{"formula": "In2O3(111) (bixbyite, Ia-3, fluorinated surface, 3.4 F/nm²)", "case": "ligand transfer F* + SiHCl(CH3)2 → Cl* + SiHF(CH3)2, which hands Cl to a top In atom (originally bonded to 3 O and 3 F), 1.78 nm² slab cell", "xc": "transition-state theory on HSE06-D3(BJ)//r2SCAN+rVV10", "remark": "r2SCAN+rVV10 missed its lab check on barriers", "log10(rate/s⁻¹) per free site, from the gas at 1 Torr and 150 °C": -2.9, "log10(rate/s⁻¹) per free site, from the gas at 1 Torr and 250 °C": -2.2, "log10(rate/s⁻¹) per free site, from the gas at 1 Torr and 350 °C": -1.8, "log10(k/s⁻¹) from the adsorbed state at 150 °C": 2.9, "log10(k/s⁻¹) from the adsorbed state at 250 °C": 4.6, "log10(k/s⁻¹) from the adsorbed state at 350 °C": 5.8}
{"formula": "otherwise clean GaAs(001)-β2(2×4) surface", "case": "reaction PH3(g) + CH3* → PH2* + CH4(g) (exchange with a surface group; the molecule's H atom bonds to the surface group's C atom, and the rest of the molecule stays on the surface) at a surface Ga atom at the trench's edge, H adsorbed on a neighbouring As atom, 2.55 nm² slab cell", "xc": "transition-state theory on HSE06-D3(BJ)//r2SCAN+rVV10", "remark": "not checked against measurements", "log10(rate/s⁻¹) per free site from the gas at 1 Torr, 400 °C": -2.9, "log10(rate/s⁻¹) per free site from the gas at 1 Torr, 550 °C": -2.0, "log10(rate/s⁻¹) per free site from the gas at 1 Torr, 700 °C": -1.3, "log10(k/s⁻¹) from the adsorbed state at 400 °C": 0.7, "log10(k/s⁻¹) from the adsorbed state at 550 °C": 2.8, "log10(k/s⁻¹) from the adsorbed state at 700 °C": 4.2}
{"formula": "otherwise hydrogen-covered silicon (001)-(2×1) surface with SB steps in the rebonded configuration", "case": "reaction SiHCl3(g) → SiHCl2* + Cl* (dissociative adsorption) at two neighbouring rebonded atoms at a step's foot (bare Ge and bare Ge), in-plane supercell area 4.73 nm²", "xc": "transition-state theory on r2SCAN+rVV10", "remark": "this method missed its lab check on barriers", "log10(rate/s⁻¹) per free site from the gas at 1 Torr, 400 °C": 1.7, "log10(rate/s⁻¹) per free site from the gas at 1 Torr, 600 °C": 1.7, "log10(rate/s⁻¹) per free site from the gas at 1 Torr, 800 °C": 1.7, "log10(rate/s⁻¹) per free site from the gas at 1 Torr, 1000 °C": 1.8, "log10(k/s⁻¹) from the adsorbed state at 400 °C": 10.0, "log10(k/s⁻¹) from the adsorbed state at 600 °C": 10.5}
{"formula": "Ge(111) surface with each topmost Ge atom bonded to one Cl atom", "case": "etch step (*Ge)3GeCl + NH3(g) → (*Ge)3Ge(NH2) + HCl(g) (NH3 replacing Cl), A_cell = 1.25 nm²", "xc": "transition-state theory on HSE06-D3(BJ)//r2SCAN+rVV10", "remark": "r2SCAN+rVV10 missed its lab check on barriers; other bonds change too", "log10(r/s⁻¹) for barrier crossing per vacant site from the gas at 1 Torr and 25 °C": -7.5, "log10(r/s⁻¹) for barrier crossing per vacant site from the gas at 1 Torr and 250 °C": -3.6, "log10(r/s⁻¹) for barrier crossing per vacant site from the gas at 1 Torr and 600 °C": -1.4, "log10(k/s⁻¹) for barrier crossing from the adsorbed state at 25 °C": -0.9}
{"formula": "adsorbate-free anatase TiO2(101)", "case": "etch step *Ti + *OH + HF(g) → *Ti-F + H2O(g) (HF turning OH into H2O; once the site has reacted with 1 HF), 1.16 nm² slab cell", "xc": "transition-state theory on r2SCAN+rVV10", "remark": "not checked against measurements; the barrier may be largely the molecule's release from another site; the products lie above the transition state", "log10(rate/s⁻¹) per free site, from the gas at 1 Torr and 600 °C": 4.9, "log10(k/s⁻¹) from the adsorbed state at 25 °C": 6.8, "log10(k/s⁻¹) from the adsorbed state at 250 °C": 9.5, "log10(k/s⁻¹) from the adsorbed state at 600 °C": 10.9}
{"formula": "a-SiO2 with a free-OH surface coverage of 1.4 groups/nm²", "case": "etch step (*O)3Si(OH) + HF(g) → (*O)2SiF(OH) + *OH (HF breaking the Si-O back bond), Si site with initial Si-O bond lengths of 1.62, 1.64, 1.64 and 1.66 Å, cleavage of the 1.64 Å bond, 1.45 nm² surface cell", "xc": "transition-state theory on r2SCAN+rVV10", "remark": "this method missed its lab check on barriers; one patch of a glass that a learned potential made; one site of one small amorphous model; the surface is metastable, as it has a lower form", "log10(r/s⁻¹) for barrier crossing per vacant site from the gas at 1 Torr and 250 °C": -1.9, "log10(r/s⁻¹) for barrier crossing per vacant site from the gas at 1 Torr and 600 °C": -0.3}
{"formula": "clean (110)-oriented AlAs surface", "case": "reaction PH3(g) → PH2* + H* (dissociative adsorption; PH2 goes to the Al atom and H to the As atom) at two bonded surface atoms (bare Al and bare As), in-plane supercell area 1.36 nm²", "xc": "transition-state theory on ωB97M-V//r2SCAN+rVV10", "remark": "r2SCAN+rVV10 missed its lab check on barriers", "log10(rate/s⁻¹) per free site from the gas at 1 Torr, 400 °C": -2.9, "log10(rate/s⁻¹) per free site from the gas at 1 Torr, 550 °C": -1.9, "log10(rate/s⁻¹) per free site from the gas at 1 Torr, 700 °C": -1.1, "log10(k/s⁻¹) from the adsorbed state at 400 °C": 0.6, "log10(k/s⁻¹) from the adsorbed state at 550 °C": 2.8, "log10(k/s⁻¹) from the adsorbed state at 700 °C": 4.3}
{"formula": "clean strained Si(001)-(2×1), ε∥ = −3.0%", "case": "reaction Si2H6(g) → SiH3* + SiH3* (dissociative adsorption; the two halves go to facing atoms of two dimer rows) at whichever two nearby dimer atoms give the lowest path (bare Si and bare Si), in-plane supercell area 2.22 nm²", "xc": "transition-state theory on HSE06-D3(BJ)//r2SCAN+rVV10", "remark": "r2SCAN+rVV10 missed its lab check on barriers; a state with two lone dangling bonds may have a lower, spin-polarized form", "log10(rate/s⁻¹) per free site from the gas at 1 Torr, 400 °C": 4.1, "log10(rate/s⁻¹) per free site from the gas at 1 Torr, 600 °C": 3.6, "log10(rate/s⁻¹) per free site from the gas at 1 Torr, 800 °C": 3.4, "log10(rate/s⁻¹) per free site from the gas at 1 Torr, 1000 °C": 3.2, "log10(k/s⁻¹) from the adsorbed state at 400 °C": 8.8, "log10(k/s⁻¹) from the adsorbed state at 600 °C": 9.6}
{"formula": "stepped H-terminated 4H-SiC(000-1) surface with bilayer-high steps", "case": "reaction AlCH3(g) + H* → AlH(CH3)* (insertion in a surface bond) at a surface Si atom at a step's edge, in-plane supercell area 2.62 nm²", "xc": "transition-state theory on ωB97M-V//r2SCAN+rVV10 with a CCSD(T) cluster correction", "remark": "not checked against measurements", "log10(rate/s⁻¹) per free site from the gas at 1 Torr, 1100 °C": -1.4, "log10(rate/s⁻¹) per free site from the gas at 1 Torr, 1350 °C": -0.7, "log10(rate/s⁻¹) per free site from the gas at 1 Torr, 1600 °C": -0.2, "log10(k/s⁻¹) from the adsorbed state at 1100 °C": 6.8}
{"formula": "hydrogen-covered GaN(0001)", "case": "reaction Al(CH3)3(g) + H* → Al(CH3)2* + CH4(g) (exchange with a surface group; the molecule's C atom bonds to the surface group's H atom, and the rest of the molecule stays on the surface) at a surface Ga atom, H on 3 of every 4 surface atoms, 1.05 nm² slab cell", "xc": "transition-state theory on HSE06-D3(BJ)//r2SCAN+rVV10", "remark": "not checked against measurements; other bonds change too", "log10(rate/s⁻¹) per free site from the gas at 1 Torr, 700 °C": -2.4, "log10(rate/s⁻¹) per free site from the gas at 1 Torr, 900 °C": -2.0, "log10(rate/s⁻¹) per free site from the gas at 1 Torr, 1100 °C": -1.7}
{"formula": "clean (2×1)-reconstructed Si0.25Ge0.75(001) under −3.0% epitaxial strain, matched to Si", "case": "reaction SiH2Cl2(g) → SiHCl2* + H* (dissociative adsorption) at the two atoms of one dimer (bare Si and bare Si), in-plane supercell area 2.36 nm²", "xc": "transition-state theory on RPBE//r2SCAN+rVV10", "remark": "r2SCAN+rVV10 missed its lab check on barriers; one random arrangement of the alloy", "log10(rate/s⁻¹) per free site from the gas at 1 Torr, 300 °C": -3.3, "log10(rate/s⁻¹) per free site from the gas at 1 Torr, 400 °C": -2.6, "log10(rate/s⁻¹) per free site from the gas at 1 Torr, 500 °C": -2.1}
{"formula": "clean a-HfO2", "case": "etch step *Hf + *OH + HF(g) → *Hf-F + H2O(g) (HF turning OH into H2O; once the site has reacted with 1 HF), 1.19 nm² slab cell", "xc": "transition-state theory on rev-vdW-DF2//r2SCAN+rVV10", "remark": "not checked against measurements; one patch of a glass that a learned potential made; the products lie above the transition state", "log10(rate/s⁻¹) per free site, from the gas at 1 Torr and 600 °C": 4.4, "log10(k/s⁻¹) from the adsorbed state at 25 °C": 10.7, "log10(k/s⁻¹) from the adsorbed state at 250 °C": 11.5, "log10(k/s⁻¹) from the adsorbed state at 600 °C": 11.8}
{"formula": "AlN(10-10) passivated with one NH2 group per top-layer Al and one H atom per top-layer N", "case": "reaction N-AlMeCl* + H → N-AlCl(CH2)* + H2 (hydrogen abstraction by a radical; following N-H* + AlMe2Cl → N-AlMeCl* + CH4; the grafted Al is bonded to one N and one NH2 of the surface), A_cell = 0.93 nm²", "xc": "transition-state theory on rev-vdW-DF2//r2SCAN+rVV10", "remark": "not checked against measurements", "log10(r/s⁻¹) per free site from the gas at 1 Torr and 400 °C": 5.6, "log10(k/s⁻¹) from the adsorbed state at 100 °C": 11.4, "log10(k/s⁻¹) from the adsorbed state at 200 °C": 11.8}
{"formula": "hydroxylated m-ZrO2(-111) with 4.5 bridging OH groups per nm²", "case": "reaction O-Hf(NMe2)3* + H2O → O-Hf(NMe2)2(OH)* + HNMe2 (co-reactant's ligand exchange; following O-H* + Hf(NMe2)4 → O-Hf(NMe2)3* + HNMe2; the grafted Hf is bonded to two O of the surface), in-plane supercell area 1.33 nm²", "xc": "transition-state theory on RPBE//r2SCAN+rVV10", "remark": "r2SCAN+rVV10 missed its lab check on barriers; the barrier may be largely the molecule's release from another site", "log10(rate/s⁻¹) per free site from the gas at 1 Torr, 200 °C": -4.4, "log10(rate/s⁻¹) per free site from the gas at 1 Torr, 300 °C": -3.3, "log10(rate/s⁻¹) per free site from the gas at 1 Torr, 400 °C": -2.5, "log10(k/s⁻¹) from the adsorbed state at 100 °C": -1.4, "log10(k/s⁻¹) from the adsorbed state at 200 °C": 1.6, "log10(k/s⁻¹) from the adsorbed state at 300 °C": 3.6}
{"formula": "bare Ag(111)", "case": "etch step NF3(g) → F (on 3 Ag) + NF2 (near the surface, with no covalent bond to it) (NF3 breaking its N-F bond), 1.15 nm² cell", "xc": "transition-state theory on RPBE//r2SCAN+rVV10", "remark": "not checked against measurements; a structure isn't fully relaxed; the path was followed in a higher electronic state", "log10(rate/s⁻¹) per free site, from the gas at 1 Torr and 25 °C": -3.2, "log10(rate/s⁻¹) per free site, from the gas at 1 Torr and 250 °C": -0.3, "log10(rate/s⁻¹) per free site, from the gas at 1 Torr and 600 °C": 1.5}
{"formula": "InF3(01-12)", "case": "ligand transfer F* + GeCl4 → Cl* + GeFCl3, which hands Cl to a top In atom (originally bonded to 6 F), 1.17 nm² slab cell", "xc": "transition-state theory on RPBE//r2SCAN+rVV10", "remark": "r2SCAN+rVV10 missed its lab check on barriers; this method's largest rise lies between other states", "log10(rate/s⁻¹) per free site, from the gas at 1 Torr and 150 °C": -8.0, "log10(rate/s⁻¹) per free site, from the gas at 1 Torr and 250 °C": -6.3, "log10(rate/s⁻¹) per free site, from the gas at 1 Torr and 350 °C": -5.1}
{"formula": "β-Si3N4 (0001) surface with NH2 and NH densities of 6.0 and 6.0 nm⁻², respectively", "case": "reaction N-SiH2Cl* + H → N-SiHCl* + H2 (hydrogen abstraction by a radical; following N-H* + SiH2Cl2 → N-SiH2Cl* + HCl; the grafted Si is bonded to one NH of the surface), in-plane supercell area 1.50 nm²", "xc": "transition-state theory on ωB97M-V//r2SCAN+rVV10 with a CCSD(T) cluster correction", "remark": "not checked against measurements", "log10(rate/s⁻¹) per free site from the gas at 1 Torr, 100 °C": 4.0, "log10(rate/s⁻¹) per free site from the gas at 1 Torr, 200 °C": 4.3, "log10(rate/s⁻¹) per free site from the gas at 1 Torr, 300 °C": 4.6, "log10(rate/s⁻¹) per free site from the gas at 1 Torr, 400 °C": 4.8}
{"formula": "monolayer h-BN", "case": "reaction HfCl4 → HfCl3* + Cl* (dissociative adsorption), A_cell = 1.35 nm²", "xc": "transition-state theory on rev-vdW-DF2//r2SCAN+rVV10", "remark": "r2SCAN+rVV10 missed its lab check on barriers; the saddle may be that of another motion", "log10(r/s⁻¹) per free site from the gas at 1 Torr and 100 °C": -29.8, "log10(r/s⁻¹) per free site from the gas at 1 Torr and 200 °C": -23.5, "log10(r/s⁻¹) per free site from the gas at 1 Torr and 300 °C": -19.4, "log10(r/s⁻¹) per free site from the gas at 1 Torr and 400 °C": -16.4, "log10(k/s⁻¹) from the adsorbed state at 100 °C": -23.0, "log10(k/s⁻¹) from the adsorbed state at 200 °C": -15.7}
{"formula": "bare tetragonal SrTiO3(001), SrO-ended", "case": "etch step CF3I(g) → CF3 (on 1 O and 2 Sr) + I (on 2 Sr) (CF3I breaking its C-I bond), 1.21 nm² cell", "xc": "transition-state theory on HSE06-D3(BJ)//r2SCAN+rVV10", "remark": "not checked against measurements", "log10(rate/s⁻¹) per free site, from the gas at 1 Torr and 250 °C": -7.5, "log10(rate/s⁻¹) per free site, from the gas at 1 Torr and 600 °C": -3.6, "log10(k/s⁻¹) from the adsorbed state at 25 °C": -20.6, "log10(k/s⁻¹) from the adsorbed state at 250 °C": -6.2, "log10(k/s⁻¹) from the adsorbed state at 600 °C": 1.4}